{"compound": "periclase (magnesium oxide)", "system": "complex formed by a Sc substitutional on Mg and an O vacancy, charge 0, spin 1/2, about C2v symmetry, nucleus: Mg with 5 O at 2.10 to 2.12 Å, 4.08 Å from the atom with the most spin", "method": "PBEsol on HSE06 geometries", "remark": "the isotropic part lacks core polarization", "isotropic ²⁵Mg hyperfine coupling a [MHz]": 5.05, "axial ²⁵Mg hyperfine coupling b (A∥ = a + 2b) [MHz]": 0.15}